{"formula": "HgxZn1−xTe (x = 0.125)/In0.9375Ga0.0625P0.625Sb0.375 heterostructure grown on GaSb(110)", "xc": "HSE06 with spin–orbit coupling", "VBO (first layer relative to the second layer) [eV]": -0.143, "theoretical band gap of the first layer [eV]": 1.599, "theoretical band gap of the second layer [eV]": 0.534}